With r2SCAN+SOC, we obtain for the (11$\bar{2}$0) facet of Pd$_{5}$Ir (space group P$\bar{6}$m2) (5.5 Å film) a WF of 5.00 eV.
Calculations on the (100) facet of Ni$_{2}$SrSi$_{2}$N (space group I4/mmm) (9.5 Å film) with DFT (PBEsol) yield a WF of 3.62 eV.
Calculations on the (100) surface of Sc2In3GaN6 (space group C2/m) (14.4 Å film) with r2SCAN+SOC yield a WF of 4.11 eV.
With r2SCAN meta-GGA, we obtain for the (10$\bar{1}$0) facet of hexagonal Pt$_{3}$U (9.8 Å film) (remark: doubtful: the cell isn't fully relaxed) a WF of 3.72 eV.
Calculations on a 2D slab of Nb$_{2}$CSe$_{2}$ with r2SCAN+SOC yield a WF of 5.22 eV.
With DFT (PBEsol), we obtain for the (100) surface of TaW6 (space group I4/mmm) (7.9 Å film) a WF of 4.24 eV.
Calculations on a film, in (100) orientation, of cobalt digermanide (CoGe$_{2}$) (about 7 Å thick, with Ni for the outermost Co) with HISS+SOC yield a WF of 4.95 eV.
With DFT (PBEsol), we obtain for the (010) facet of TiY$_{5}$N$_{6}$ (space group C2/m) (15.1 Å film) a WF of 2.50 eV.
With HISS, we obtain for the (11$\bar{2}$0) facet of NiPt$_{2}$Si$_{4}$ (space group R$\bar{3}$m) (5.7 Å film) a WF of 5.04 eV.
Calculations on the (100) surface of BaTiPt (space group P4/nmm) (11.3 Å film) with r2SCAN meta-GGA yield a WF of 2.73 eV.
With HSE06 hybrid DFT, we obtain for the (0001) facet of In$_{2}$Cu$_{3}$ (space group P$\bar{3}$m1) (5.4 Å film) a WF of 4.14 eV.
With r2SCAN meta-GGA, we obtain for the (010) facet of W$_{3}$Ti (space group Immm) (4.4 Å film) a WF of 4.63 eV.
With HSE03, we obtain for the (101) facet of triuranium silicide (U$_{3}$Si) (space group I4/mcm) (9.7 Å film) a WF of 3.55 eV.
With DFT (PBEsol), we obtain for the (100) facet of Pt$_{4}$Rh$_{4}$Mo (space group I4/mmm) (16.3 Å film) a WF of 5.22 eV.
Calculations on the (11$\bar{2}$0) facet of Al$_{2}$CuPtTi$_{2}$ (space group P$\bar{6}$m2) (6.5 Å film) with HSE06 hybrid DFT yield a WF of 4.77 eV.
With DFT (PBEsol), we obtain for the (100) facet of Pt$_{7}$Hf (space group I4/mmm) (3.9 Å film) a WF of 5.39 eV.